Calculated properties

1. amorphous HfO$_2$ film surface with an areal OH density of 6.7/nm², full inhibitor layer of ethanol (bound by EtOH + OH* → C2H5O* + H2O), lateral cell area 1.19 nm², 5.9 molecules per square nanometre: HSE06-D3(BJ)//r2SCAN+rVV10 (remark: r2SCAN+rVV10 missed its lab check on layers' densities and losses; one patch of a glass that a learned potential made) total reaction energy of the layer divided by its number of molecules -0.15 eV, reaction energy of putting back the most weakly held molecule 0.02 eV
2. clean Ru(0001), full inhibitor layer of 1-hexyne (bound by BuCCH → C6H9* + ½ H2), lateral cell area 1.57 nm², 6.3 molecules per square nanometre: r2SCAN+rVV10 (remark: this method missed its lab check on layers' densities and losses) total reaction energy of the layer divided by its number of molecules -2.61 eV, reaction energy of putting back the most weakly held molecule -2.05 eV
3. clean W(110), full inhibitor layer of methanethiol (bound by MeSH → CH3S* + ½ H2), lateral cell area 1.48 nm², 8.1 molecules per square nanometre: optB88-vdW//r2SCAN+rVV10 (remark: r2SCAN+rVV10 missed its lab check on layers' densities and losses; its electronic state is in doubt) total reaction energy of the layer divided by its number of molecules -1.84 eV, reaction energy of putting back the most weakly held molecule -0.82 eV
4. amorphous SiO$_2$ film surface with an areal OH density of 4.1/nm², full inhibitor layer of FC6H4NH2 (bound by FC6H4NH2 + OH* → C6H5NF* + H2O), lateral cell area 1.45 nm², 3.4 molecules per square nanometre: rev-vdW-DF2//r2SCAN+rVV10 (remark: r2SCAN+rVV10 missed its lab check on layers' densities and losses; one patch of a glass that a learned potential made; the full layer is unfavourable at 200 °C and 100 Pa; the slab has a lower form; this layer may not form) total reaction energy of the layer divided by its number of molecules 0.18 eV, reaction energy of putting back the most weakly held molecule 0.29 eV
5. amorphous Al$_2$O$_3$ film surface with an areal OH density of 7.2/nm², full inhibitor layer of pentanenitrile (bound by BuCN + H* → C5H10N*), lateral cell area 1.11 nm², 4.5 molecules per square nanometre: r2SCAN+rVV10 (remark: this method missed its lab check on layers' densities and losses; one patch of a glass that a learned potential made; sensitive to the site; the slab has a lower form; this layer may not form) total reaction energy of the layer divided by its number of molecules -1.16 eV, reaction energy of putting back the most weakly held molecule -0.84 eV
6. clean Cu(111), full inhibitor layer of iodoethane (bound by EtI → C2H5* + I*), lateral cell area 1.48 nm², 2.7 molecules per square nanometre: optB88-vdW//r2SCAN+rVV10 (remark: r2SCAN+rVV10 missed its lab check on layers' densities and losses) total reaction energy of the layer divided by its number of molecules -1.38 eV, reaction energy of putting back the most weakly held molecule -1.48 eV
7. clean Mo(110), full inhibitor layer of phenol (bound by phenol → C6H5O* + ½ H2), lateral cell area 1.54 nm², 2.6 molecules per square nanometre: r2SCAN+rVV10 (remark: this method missed its lab check on layers' densities and losses) total reaction energy of the layer divided by its number of molecules -3.37 eV, reaction energy of putting back the most weakly held molecule -2.99 eV
8. amorphous Si$_3$N$_4$, surface groups: 4.3 NH$_2$/nm² + 4.3 NH/nm², full inhibitor layer of CF3C2H4SH (bound by CF3C2H4SH + NH2* → C3H4SF3* + NH3), lateral cell area 1.16 nm², 3.4 molecules per square nanometre: HSE06-D3(BJ)//r2SCAN+rVV10 (remark: r2SCAN+rVV10 missed its lab check on layers' densities and losses; one patch of a glass that a learned potential made; the slab has a lower form; this layer may not form) total reaction energy of the layer divided by its number of molecules -0.38 eV, reaction energy of putting back the most weakly held molecule -0.26 eV